rev-vdW-DF2 run on a single F adatom on bare RuO2(110) finished: distance to the closest Ru atom at the transition state for the easiest surface hop = 2.23 angstrom, height h at the TS of the most favorable hop, above the top atom of the clean surface = 0.52 angstrom, Bader charge at the transition state of the lowest-barrier hop = -0.63 e, magnitude of the adatom's Hirshfeld spin moment at the transition state of the lowest-barrier hop = 0.00 μ_B
PBEsol run on isolated C adatom on Ru(10-10) finished: nearest Ru neighbor distance at the minimum-energy binding site = 1.96 angstrom, vertical adatom height in the most favourable adsorption site, referenced to the clean surface's outermost atom = 0.68 angstrom, Bader charge at the most stable site = -0.67 e, unsigned Hirshfeld spin moment of the adatom in its ground-state adsorption site = 0.00 μ_B